DFT results

crystal; space group; theory; result
rhombohedral PtCu6 intermetallic; #148; GFN1-xTB (tight binding); average volume per atom 14.3 Å3/atom
monoclinic O7 Sb2 Sn2; #12; DFT-r2SCAN; D(E) averaged from about 0.4 eV below to about 0.4 eV above E_F 0.167 states/eV per atom